DFT results

formula, space group, case, theory, magnetic moment [μB per atom]
PtFeO2, -, "(11-20) film, about 8 Å thick (on the ordered crystal's own axes), with Cr for the outermost Fe", vdW-DF2, 0.37
K2RuOsO2Cl8, P-1, -, DFT-LDA, 0.08
trigonal CrSeBr, "P3m1, trigonal", "two-dimensional crystal, layer count 1", rVV10, 1.00
GdCu, Pm-3m, "(110) surface, 9.7 Å film", HSEsol, 3.75